Computed values

Crystal & Symmetry & Case & Method & Remark & Result \\
\hline
YIrSi$_3$ & #107 & As$_\text{Si}$ (5-fold site), 1 in 15 & rMS-RPBEl & - & density of states within about 0.4 eV of the Fermi level 0.297 states/eV per atom \\
zircon-type ytterbium orthovanadate (100) surface & - & 10.5 Å film & PBEsol & 4f levels left out & electron affinity 4.75 eV \\
Ti4InSnC2 & P-6m2 & - & PBEsol & - & formation energy -0.80 eV per atom \\
ordered LaTe$_{0.5}$Se$_{0.25}$S$_{0.25}$ & #10 & neutral V$_\text{La}$ (next to 1 S, 2 Se and 3 Te), 32-atom cell & HSE06 & - & density of states within about 0.4 eV of the Fermi level 0.362 states/eV per atom \\
strontium tetraborate & #31 & F$_\text{O}$ (site 3 of 4), 1 in 28 & PBEsol & doubtful: the cell isn't fully relaxed & net spin moment of the cell 1 μB; largest spin moment on one atom 0.207 μB \\
Ba$_2$ZnAl$_7$ & #115 & Y$_\text{Ba}$, 1 in 8 & r2SCAN+D3(BJ)+SOC & - & density of states within about 0.4 eV of the Fermi level 0.253 states/eV per atom \\
Ti$_5$Pd$_3$ (110) surface & #123 & 4.1 Å film & r2SCAN & - & density of states within about 0.2 eV of the Fermi level 1.426 states/eV per atom \\
In$_4$SnTe$_5$ (110) surface & #139 & 12.4 Å film & HSE12s & - & theoretical band gap 0.00 eV \\
ZrPt$_4$Pd & #63 & - & PET-OMAD-S (machine-learned potential) & - & volume 15.6 Å³ per atom \\
ordered Zr$_{0.25}$Ti$_{0.75}$O$_2$ & #8 & - & r2SCAN & - & volume 12.7 Å³ per atom \\
Nb$_4$Pt (100) surface & #69 & 3.4 Å film & HSE06 & - & theoretical band gap 0.00 eV \\
Pd$_3$ZnIn$_2$ (101) surface & #123 & 6.0 Å film & r2SCAN & - & work function 4.28 eV \\
In$_2$AlPSb$_2$ & #156 & - & rev-vdW-DF2 & - & theoretical gap between filled and empty levels 0.000 eV \\
GaSiO3 & P-31m & (11-20) surface, 4.7 Å film & r2SCAN & doubtful: the cells may differ in a second way, such as a distortion that only some of them made, so their differences needn't come from the stated change & electron affinity 3.52 eV \\
TaMoSe4 & - & sheet & r2SCAN & - & ionization potential 5.57 eV \\
Ca$_2$MgTeS$_2$ & #71 & - & optB88-vdW & - & hole mass (harmonic mean over directions) 0.421 m_e; median energy of the optical transitions 5.504 eV \\